Simulation summary

## TiTaCu2 (space group P4/mmm), on the lattice of TiTaRu2
PBEsol results
remark: without LO-TO splitting
ω_max(Γ): 208 cm⁻¹

## marcasite-type OsP2
r²SCAN results
calculated lowest direct bandgap: 1.242 eV

## α-Zr (space group P63/mmc)
PW91 results
near-Fermi-level density of states (DOS, window half-width ≈ 0.2 eV): 1.030 states/eV per atom
unscreened plasma energy averaged over polarisation directions: 3.967 eV
unscreened plasma energy in the basal plane: 3.808 eV
unscreened plasma frequency along c: 4.267 eV
orientation-averaged ρλ product: 13.45 10⁻¹⁶ Ω m²
bulk resistivity × MFP, basal plane: 15.92 10⁻¹⁶ Ω m²

## CuIr (space group P-6m2)
vdW-DF-cx results
elastic tensor component C33: 387.3 GPa
elastic tensor component C44: 53.53 GPa
Voigt-Reuss-Hill Poisson ratio ν_VRH: 0.339
aggregate compressional wave velocity VP: 4.815 km/s
polycrystalline transverse sound velocity: 2.379 km/s
Debye characteristic temperature from elastic data: 336.6 K